Calculated properties

crystal	system	theory	remark	isotropic part of the ⁷⁵As hyperfine interaction [MHz]	axial component T of the As-75 hyperfine tensor (A∥ = a_iso + 2T) [MHz]
cubic gallium arsenide	substitutional C on the As site adjacent to a vacant As site (CAs–VAs), charge -1, spin 1/2, about C1 symmetry, nucleus: As with 4 Ga at 2.44 to 2.51 Å, 2.48 Å from the atom with the most spin	DD-PBE0 on HSE06 geometries	this charge is never the stable one; the isotropic part lacks core polarization	114	17.5